1. O vacancy with one extra H atom near the interface between (001)-oriented bixbyite In2O3 and an amorphous Al2O3 overlayer, 0.0 Å into the amorphous Al2O3 from interface 2: r²SCAN (remark: one site in one model; the passivant doesn't stay bonded at the defect; includes a wider rearrangement of the stack; its depth differs with its charge; the same calculation in HSE06 missed its lab check) transition level above valence band of bixbyite In2O3 (+3/+1) 1.55 eV